Relaxed structures from a DFT study of Ti on Ga's site at the Ga core of the 90° Shockley partial in GaAs (F-43m)

They can include metastable forms and reference structures, such as a clean host or a free molecule. Learned potentials proposed many of the starting structures, and made any amorphous part.

The defect in the dipole's cell (As288Ga287Ti, net moment 1 μB), relaxed in r2SCAN:
576
Lattice="19.6274 -19.6999 0.0151 21.968 19.6999 -0.0305 0 0 16.0337" pbc="T T T"
As 20.436 -16.826 0.027
Ga 22.722 -15.994 0.022
As 15.68 -13.533 0.019
As 22.622 -13.537 0.013
Ga 17.999 -12.711 0.018
As 10.981 -10.252 0.026
As 17.967 -10.249 0.013
Ga 20.286 -9.434 0.008
As 20.322 -6.974 0.006
Ga 22.638 -6.151 -0.001
Ga 29.507 -6.202 0.007
Ga 8.601 -6.112 0.021
Ga 15.7 -6.142 0.003
As 36.227 -3.791 -0.011
As 8.509 -3.65 0.022
As 22.761 -3.691 -0.005
As 29.566 -3.747 -0.005
Ga 3.815 -2.868 0.027
Ga 18.189 -2.869 -0.001
As 18.535 -0.423 -0.001
As 35.45 2.822 0.014
As 21.149 2.875 -0.011
Ga 23.483 3.712 -0.014
Ga 37.759 3.707 0.002
As 30.606 6.101 0.023
As 16.722 6.209 -0.009
As 23.588 6.166 -0.007
Ga 19.022 7.009 -0.007
Ga 25.921 6.977 -0.003
Ga 32.942 6.956 0.003
As 19.027 9.45 -0.002
As 25.952 9.439 -0.002
Ga 14.431 10.207 0.013
Ga 21.328 10.27 -0.006
Ga 28.279 10.262 0.009
As 21.284 12.721 -0.004
As 28.252 12.729 -0.003
Ga 16.688 13.47 -0.011
Ga 23.588 13.543 -0.006
As 23.48 15.996 -0.007
Ga 18.851 16.799 -0.01
As 3.469 -0.416 0.1
Ga 1.134 0.416 0.054
Ga 7.92 0.398 0.069
Ga 30.599 3.612 0.064
As 14.404 12.642 0.053
Ga 31.879 -3.015 0.185
Ga 13.907 0.643 0.297
As 32.438 -0.627 0.679
Ga 11.662 0.634 1.331
As 34.711 -0.612 1.766
Ga 12.178 -6.054 1.948
As 12.241 -3.568 1.857
As 28.774 -0.476 1.916
Ga 24.329 0.427 1.923
As 10.888 2.97 1.912
Ti 13.215 3.673 1.938
Ga 8.689 7.019 1.943
As 16.983 -16.82 2.028
Ga 19.285 -15.987 2.029
As 19.168 -13.534 2.02
As 26.038 -13.502 1.991
Ga 14.47 -12.748 2.024
Ga 21.471 -12.714 2.015
As 14.465 -10.263 2.015
As 21.436 -10.259 2.009
As 28.302 -10.254 1.983
Ga 30.613 -9.513 1.993
Ga 9.819 -9.39 2.033
Ga 16.798 -9.435 2.018
Ga 23.736 -9.431 2.006
As 30.606 -7.088 1.997
As 16.838 -6.965 2.021
As 23.765 -6.98 2.001
As 9.829 -6.896 2.021
Ga 19.174 -6.153 2.011
Ga 26.07 -6.172 1.993
As 5.03 -3.671 2.037
As 19.303 -3.691 2.014
As 26.163 -3.717 1.986
Ga 35.105 -3.03 2.009
Ga 21.641 -2.857 1.995
Ga 28.469 -2.933 1.993
Ga 14.683 -2.819 1.979
As 21.971 -0.408 1.979
Ga 17.513 0.412 2.031
Ga 39.272 0.425 1.999
As 4.24 2.871 2.01
As 17.728 2.872 1.995
As 24.642 2.873 1.979
Ga 34.157 3.565 2.012
Ga 20.035 3.708 1.998
Ga 27.019 3.665 1.987
Ga 6.488 3.761 1.968
As 27.094 6.136 1.995
As 34.102 6.07 2
As 13.261 6.162 1.99
As 20.134 6.162 1.999
Ga 29.442 6.943 2.033
Ga 15.578 6.974 2.003
Ga 22.446 6.992 1.999
As 15.572 9.409 2.016
As 22.476 9.448 2.001
As 29.465 9.431 2.012
Ga 17.868 10.239 2.005
Ga 24.793 10.272 2.002
As 17.824 12.686 2.008
As 24.765 12.732 2.002
Ga 20.113 13.522 2.001
Ga 27.083 13.568 2.006
As 20.001 15.974 1.996
Ga 22.282 16.813 1.993
As 21.962 19.27 2.004
Ga 32.891 -6.305 2.1
Ga 7.347 -2.792 2.071
As 15.224 -0.404 2.07
Ga 4.659 0.423 2.083
As 31.707 2.765 2.118
As 32.854 -3.879 2.209
As 7.043 -0.337 2.213
Ga 31.028 0.382 2.392
As 11.755 -0.357 3.647
Ga 11.181 -2.757 3.913
As 38.075 -0.432 3.941
Ga 27.651 0.394 3.891
Ga 35.686 0.402 3.931
As 9.833 6.259 3.947
As 20.438 -16.827 4.031
Ga 22.726 -15.995 4.03
As 15.673 -13.546 4.024
As 22.613 -13.545 4.02
Ga 17.994 -12.721 4.022
Ga 24.9 -12.719 4.012
As 10.982 -10.264 4.03
As 17.968 -10.261 4.017
As 24.859 -10.275 4.007
Ga 27.152 -9.476 3.994
Ga 13.304 -9.391 4.011
Ga 20.285 -9.442 4.013
As 20.323 -6.984 4.01
As 27.153 -7.045 3.997
As 13.323 -6.899 3.987
Ga 29.464 -6.338 3.999
Ga 22.635 -6.154 4.003
Ga 15.679 -6.112 4.023
Ga 8.675 -6.006 4.033
As 29.455 -3.925 3.981
As 36.222 -3.76 4.043
As 22.754 -3.699 3.995
As 15.777 -3.643 4.032
As 8.698 -3.496 4.038
Ga 3.784 -2.879 4.028
Ga 18.161 -2.85 4.016
Ga 25.069 -2.876 3.986
As 3.445 -0.423 4.029
As 25.345 -0.423 3.963
Ga 1.123 0.416 4.015
Ga 20.877 0.423 4.018
As 14.302 2.834 3.992
As 28.153 2.821 4.014
As 21.161 2.874 3.997
As 35.414 2.851 4.006
As 7.557 2.992 4.003
Ga 16.609 3.698 3.995
Ga 23.497 3.704 3.989
Ga 37.75 3.693 3.992
Ga 9.814 3.844 3.991
As 16.684 6.146 4.01
As 23.602 6.165 3.997
Ga 32.943 6.94 4.013
Ga 12.133 7.004 4.006
Ga 18.99 6.972 4.002
Ga 25.936 6.985 3.998
As 12.134 9.429 3.995
As 19.01 9.422 4.007
As 25.974 9.455 4.001
Ga 14.44 10.195 4.031
Ga 21.311 10.255 4.005
Ga 28.306 10.298 4.011
As 21.27 12.708 4.005
As 28.309 12.783 4.004
Ga 16.682 13.492 4.021
Ga 23.573 13.532 4.002
As 23.456 15.985 3.998
Ga 18.842 16.816 3.994
As 18.527 -0.405 4.075
Ga 14.063 0.334 4.073
Ga 30.575 3.611 4.115
As 30.597 6.098 4.063
As 14.419 12.619 4.066
Ga 31.669 -3.05 4.207
Ga 8.073 0.605 4.299
As 31.145 -0.644 4.681
Ga 10.304 0.6 5.342
As 28.858 -0.636 5.744
As 10.936 2.923 5.921
As 16.955 -16.828 6.032
Ga 19.265 -16.001 6.032
As 19.155 -13.544 6.03
As 26.036 -13.503 6.029
Ga 14.505 -12.707 6.029
Ga 21.461 -12.725 6.026
As 21.424 -10.269 6.021
As 28.301 -10.254 6
As 14.483 -10.237 6.012
Ga 30.608 -9.492 6.018
Ga 9.82 -9.399 6.035
Ga 16.813 -9.427 6.02
Ga 23.724 -9.444 6.01
As 30.599 -7.065 6.024
As 16.851 -6.965 6.013
As 23.747 -6.995 6.009
As 9.828 -6.905 6.034
Ga 19.184 -6.154 6.013
Ga 26.051 -6.205 6.003
Ga 12.173 -6.055 6.01
As 26.115 -3.759 5.997
As 5.001 -3.702 6.022
As 19.314 -3.697 6.007
As 12.225 -3.564 6.007
Ga 28.417 -3.038 5.968
Ga 21.65 -2.864 6.004
Ga 35.057 -2.922 6.032
Ga 7.305 -2.814 6.022
As 34.751 -0.464 5.98
As 21.986 -0.418 6.012
Ga 24.306 0.435 5.989
Ga 39.235 0.414 5.965
As 4.226 2.874 6.024
As 17.701 2.863 6.008
As 24.625 2.88 6.001
Ga 13.219 3.72 5.998
Ga 20.022 3.693 5.997
Ga 26.986 3.692 5.994
Ga 34.233 3.679 6.047
Ga 6.484 3.759 6.034
As 34.154 6.146 6.017
As 13.263 6.163 5.99
As 20.126 6.151 6.005
As 27.083 6.155 6.009
Ga 8.693 7.016 5.975
Ga 15.56 6.97 6.017
Ga 22.442 6.978 6
Ga 29.428 6.967 6.045
As 15.575 9.407 6.034
As 22.471 9.435 6.005
As 29.46 9.446 6.023
Ga 17.868 10.237 6.012
Ga 24.788 10.256 6.005
As 17.83 12.682 6.017
As 24.753 12.714 6.003
Ga 20.112 13.535 6.007
Ga 27.068 13.543 6.001
As 20.001 15.99 6.003
Ga 22.283 16.826 6.001
As 21.97 19.284 5.984
Ga 32.893 -6.286 6.077
As 32.85 -3.862 6.147
Ga 14.638 -2.799 6.064
As 6.752 -0.403 6.101
Ga 4.471 0.411 6.065
Ga 17.331 0.417 6.071
As 31.9 2.828 6.123
As 14.941 -0.349 6.223
Ga 32.471 0.429 6.405
As 10.198 -0.39 7.644
Ga 10.813 -2.78 7.917
As 25.499 -0.424 7.93
Ga 27.899 0.405 7.879
Ga 9.863 3.777 7.939
As 20.426 -16.829 8.039
Ga 22.713 -15.999 8.037
As 15.676 -13.537 8.037
As 22.616 -13.543 8.03
Ga 17.995 -12.713 8.037
Ga 24.894 -12.682 8.021
As 10.982 -10.258 8.044
As 17.965 -10.251 8.031
As 24.867 -10.242 8.016
Ga 13.313 -9.419 8.02
Ga 20.283 -9.435 8.026
Ga 27.167 -9.443 8.005
As 20.319 -6.975 8.024
As 27.18 -7.005 8.01
As 13.352 -6.944 7.994
Ga 22.636 -6.152 8.017
Ga 29.483 -6.23 8.023
Ga 8.596 -6.12 8.039
Ga 15.701 -6.146 8.022
As 29.518 -3.79 8.009
As 36.206 -3.762 8.025
As 8.504 -3.662 8.04
As 15.831 -3.69 8.019
As 22.758 -3.693 8.013
Ga 3.81 -2.868 8.038
Ga 18.19 -2.87 8.017
Ga 25.079 -2.865 8.001
As 18.536 -0.424 8.017
As 38.2 -0.432 7.998
Ga 1.111 0.413 8.05
Ga 20.857 0.422 7.997
Ga 35.871 0.354 8.001
As 28.192 2.847 7.973
As 35.44 2.814 8.032
As 7.625 2.878 8.005
As 21.145 2.872 8.006
As 14.37 2.993 8.007
Ga 23.48 3.708 8.003
Ga 37.745 3.7 8.02
Ga 16.649 3.76 8.011
As 30.606 6.098 8.044
As 9.838 6.209 7.962
As 16.716 6.192 8.018
As 23.587 6.162 8.009
Ga 32.944 6.949 8.026
Ga 12.134 6.988 7.989
Ga 19.01 7.001 8.01
Ga 25.92 6.973 8.014
As 12.134 9.415 7.995
As 19.025 9.445 8.016
As 25.951 9.435 8.015
Ga 14.429 10.22 8.036
Ga 21.324 10.27 8.009
Ga 28.277 10.257 8.028
As 21.281 12.722 8.009
As 28.248 12.722 8.015
Ga 16.675 13.498 8.013
Ga 23.584 13.544 8.008
As 23.475 15.997 8.003
Ga 18.835 16.809 8.008
As 3.454 -0.417 8.104
Ga 7.908 0.396 8.081
Ga 30.598 3.609 8.089
As 14.398 12.655 8.075
Ga 31.803 -3.01 8.177
Ga 13.884 0.614 8.299
As 32.282 -0.658 8.577
Ga 11.639 0.608 9.324
As 12.239 -3.57 9.872
As 34.677 -0.522 9.928
Ga 24.328 0.424 9.943
As 10.97 2.932 9.915
As 16.977 -16.823 10.044
Ga 19.277 -15.99 10.044
As 19.166 -13.536 10.037
As 26.042 -13.506 10.007
Ga 14.469 -12.749 10.043
Ga 21.469 -12.716 10.032
As 14.465 -10.263 10.032
As 21.434 -10.261 10.027
As 28.304 -10.255 10.001
Ga 30.613 -9.498 10.009
Ga 16.798 -9.434 10.038
Ga 23.733 -9.434 10.023
As 30.608 -7.076 10.013
As 16.837 -6.964 10.043
As 23.761 -6.983 10.02
As 9.829 -6.9 10.037
Ga 19.173 -6.152 10.03
Ga 26.065 -6.176 10.013
Ga 12.177 -6.054 9.964
As 5.026 -3.672 10.05
As 19.302 -3.69 10.034
As 26.154 -3.722 10.009
Ga 21.64 -2.857 10.015
Ga 28.459 -2.941 10.013
Ga 35.104 -2.918 10.039
Ga 14.68 -2.814 9.999
As 28.75 -0.484 9.96
As 21.969 -0.409 9.999
Ga 17.502 0.412 10.046
Ga 39.283 0.42 10.01
As 4.235 2.87 10.024
As 17.723 2.87 10.012
As 24.642 2.871 9.995
Ga 34.171 3.551 10.043
Ga 20.027 3.705 10.012
Ga 27.019 3.663 10.005
Ga 6.485 3.755 9.981
Ga 13.207 3.829 9.968
As 27.094 6.134 10.012
As 34.104 6.062 10.023
As 13.274 6.244 10.008
As 20.133 6.159 10.013
Ga 8.697 7.017 9.961
Ga 15.577 6.997 10.018
Ga 22.443 6.991 10.014
As 15.582 9.429 10.033
As 22.475 9.448 10.016
As 29.465 9.428 10.031
Ga 17.872 10.256 10.019
Ga 24.791 10.272 10.017
As 17.829 12.7 10.02
As 24.762 12.732 10.015
Ga 20.116 13.531 10.014
Ga 27.08 13.567 10.022
As 20.004 15.98 10.007
Ga 22.284 16.816 10.005
As 21.973 19.272 10.013
Ga 9.819 -9.393 10.05
Ga 32.887 -6.259 10.114
Ga 7.344 -2.795 10.086
As 15.214 -0.404 10.083
Ga 4.65 0.422 10.091
As 31.718 2.746 10.132
Ga 29.444 6.938 10.054
As 32.858 -3.833 10.2
As 7.034 -0.341 10.225
Ga 31.022 0.36 10.374
As 11.755 -0.365 11.65
Ga 11.185 -2.756 11.932
Ga 27.635 0.398 11.918
Ga 35.827 0.401 11.91
As 14.299 2.864 11.936
Ga 9.849 3.807 11.935
As 20.436 -16.826 12.047
Ga 22.724 -15.996 12.044
As 15.683 -13.539 12.042
As 22.615 -13.545 12.036
Ga 18 -12.716 12.04
Ga 24.902 -12.719 12.023
As 10.982 -10.264 12.048
As 17.971 -10.257 12.036
As 24.862 -10.274 12.024
Ga 27.156 -9.474 12.008
Ga 13.304 -9.389 12.028
Ga 20.287 -9.439 12.031
As 20.324 -6.982 12.028
As 27.157 -7.043 12.016
As 13.322 -6.897 12.005
Ga 29.467 -6.332 12.017
Ga 22.636 -6.153 12.022
Ga 15.676 -6.106 12.044
Ga 8.673 -6.005 12.047
As 29.465 -3.92 12.001
As 36.237 -3.75 12.038
As 22.754 -3.698 12.017
Ga 3.786 -2.879 12.043
Ga 25.069 -2.877 12.01
Ga 18.157 -2.847 12.035
As 3.454 -0.423 12.047
As 25.335 -0.425 11.989
As 38.183 -0.427 12.007
Ga 1.134 0.418 12.028
Ga 20.87 0.423 12.035
As 28.153 2.821 12.032
As 35.439 2.846 12.037
As 21.163 2.874 12.009
As 7.571 2.996 12.009
Ga 16.591 3.696 12.006
Ga 23.497 3.705 12.003
Ga 37.756 3.701 12.014
As 16.688 6.147 12.016
As 9.845 6.237 11.955
As 23.601 6.167 12.012
Ga 32.945 6.939 12.028
Ga 12.132 7.031 12.002
Ga 18.989 6.973 12.015
Ga 25.934 6.987 12.013
As 19.013 9.423 12.017
As 12.131 9.452 12.015
As 25.973 9.457 12.016
Ga 14.439 10.215 12.041
Ga 21.313 10.257 12.019
Ga 28.305 10.299 12.026
As 21.273 12.71 12.018
As 28.308 12.784 12.019
Ga 16.688 13.506 12.03
Ga 23.575 13.534 12.017
As 23.458 15.987 12.012
Ga 18.863 16.82 12.015
As 15.772 -3.635 12.055
As 8.699 -3.496 12.052
As 18.518 -0.403 12.092
Ga 14.049 0.392 12.064
Ga 30.585 3.591 12.127
As 30.602 6.085 12.082
As 14.421 12.642 12.075
Ga 31.681 -3.04 12.211
Ga 8.064 0.606 12.311
As 31.178 -0.637 12.721
Ga 10.305 0.594 13.338
As 28.874 -0.622 13.758
As 34.83 -0.466 13.945
As 10.94 2.918 13.914
Ga 13.213 3.735 13.902
As 19.163 -13.539 14.047
As 26.038 -13.501 14.042
Ga 14.509 -12.704 14.043
Ga 21.467 -12.721 14.042
As 21.43 -10.265 14.037
As 28.307 -10.254 14.014
As 14.484 -10.234 14.029
Ga 30.611 -9.485 14.039
Ga 16.814 -9.424 14.037
Ga 23.73 -9.44 14.026
As 30.608 -7.056 14.046
As 16.852 -6.963 14.03
As 23.754 -6.991 14.027
As 9.828 -6.901 14.049
Ga 19.184 -6.152 14.031
Ga 26.06 -6.198 14.021
Ga 12.172 -6.053 14.029
As 26.132 -3.753 14.018
As 5.002 -3.7 14.04
As 19.312 -3.696 14.024
As 12.223 -3.561 14.027
Ga 28.435 -3.022 13.984
Ga 21.648 -2.864 14.022
Ga 35.09 -2.929 14.029
Ga 7.307 -2.814 14.036
As 21.978 -0.416 14.03
Ga 24.295 0.44 14.008
Ga 39.316 0.423 13.998
As 4.228 2.875 14.038
As 17.717 2.867 14.008
As 24.624 2.884 14.017
Ga 20.035 3.698 14.011
Ga 26.985 3.697 14.007
Ga 6.485 3.76 14.031
As 13.263 6.174 13.987
As 20.129 6.155 14.019
As 27.082 6.159 14.025
As 34.157 6.151 14.035
Ga 8.698 7.011 13.969
Ga 15.563 6.974 14.015
Ga 22.444 6.982 14.016
As 15.576 9.411 14.04
As 22.473 9.438 14.021
As 29.46 9.447 14.038
Ga 17.872 10.234 14.021
Ga 24.789 10.258 14.021
As 17.839 12.677 14.022
As 24.754 12.717 14.02
Ga 20.121 13.53 14.025
Ga 27.069 13.546 14.018
As 20.015 15.983 14.02
Ga 22.296 16.823 14.022
As 22.025 19.285 14.021
As 16.97 -16.825 14.054
Ga 19.275 -15.995 14.053
Ga 9.819 -9.395 14.05
Ga 32.903 -6.278 14.093
Ga 14.63 -2.778 14.083
As 6.76 -0.402 14.124
Ga 4.476 0.412 14.087
Ga 17.327 0.425 14.091
As 31.921 2.814 14.149
Ga 34.25 3.686 14.056
Ga 29.429 6.966 14.057
As 32.873 -3.847 14.157
As 14.925 -0.315 14.226
Ga 32.584 0.427 14.418
As 10.224 -0.363 15.667
Ga 10.821 -2.768 15.941
As 25.497 -0.42 15.942
Ga 27.894 0.413 15.883
Ga 35.934 0.38 15.926
As 14.406 3.048 15.93
Ga 9.834 3.79 15.894
Ga 24.899 -12.675 16.034
As 24.876 -10.233 16.032
Ga 13.313 -9.417 16.037
Ga 27.178 -9.432 16.017
As 27.201 -6.987 16.026
As 13.352 -6.942 16.011
As 15.83 -3.683 16.029
Ga 25.082 -2.862 16.014
As 38.238 -0.436 16.008
Ga 20.856 0.426 16.014
As 7.611 2.876 16.016
As 28.191 2.853 15.986
Ga 16.709 3.785 16.013
As 9.83 6.214 15.974
Ga 12.131 6.968 15.988
As 12.137 9.398 16.016
